Simulation summary

Task: estimate the PET-OMat-S (machine-learned potential) result for ZrPt6Ag (P4/mmm) (ε_biax = +2.4% in the (001) plane, all other strains zero).
Answer: energy relative to the unstrained cell 22.91 meV/atom and mean in-plane stress, positive in tension 8.738 GPa